r2SCAN meta-GGA predicts that TiRhIn (P-62m) has an unscreened Drude ħω_p of 1.86 eV, an energy of the lowest plasmon mode of 12.76 eV, a solar absorptance at zero transmittance of 43 %, a fraction of daylight transmitted by a 10-nm-thick film of 19 % and an avg. Im ε<sub>inter</sub> for λ from 800 to 2500 nm of 35.
r2SCAN meta-GGA gives Cu5GaP (P4/mmm) an average Bader charge of Cu of 0.10 e, an average Bader charge of Ga of 0.15 e and an average Bader charge of P of -0.64 e.